Calculated properties

Calculations on AgCuAl2 (R3m, no. 160) with DFT (PBE) yield an electronic density of states near the Fermi level (within about 0.4 eV) of 0.318 states/eV per atom.

With DFT (PBEsol), we obtain for rock-salt PbTe (Fm-3m) a Voigt–Reuss–Hill shear modulus of 27.36 GPa, an E_Hill of 68.57 GPa, an elastic stiffness constant C11 of 128.2 GPa, an elastic stiffness constant C12 of 5.29 GPa, an elastic stiffness constant C44 of 14.80 GPa and a Poisson's ratio from the Hill-averaged bulk and shear moduli of 0.253. In experiments on PbTe (Fm-3m), the shear modulus is 21.1 GPa (rock salt, ultrasonic sound velocity), the Young's modulus is 58 GPa, the C11 is 105.3 GPa (altaite, 298 K), the C12 is 7.64 GPa (altaite, 298 K), the C44 is 13.43 GPa (altaite, 298 K) and the Poisson's ratio is 0.26.

With DFT (LDA), we obtain for a neutral O interstitial in HfNbCN (R3m) (28-atom cell, from the pure elements) (remark: doubtful: it includes the strain energy of another functional's geometry) an E_f of -0.83 eV.

Calculations on a (1 0 0)-oriented surface of GeSiO4 (Cmmm, no. 65) (slab thickness = 12.3 Å) with DFT (LDA) yield an E_vac − E_CBM of 5.85 eV.